First-principles data

| crystal | symmetry | method | result |
|---|---|---|---|
| La3Cu3Bi4 | I-43d | DFT (r2SCAN) | ΔH_f -0.77 eV/atom |
| half-Heusler lithium zinc arsenide(1 1 0) surface | F4̄3m | r²SCAN+rVV10 | surface formation energy 0.72 J/m² |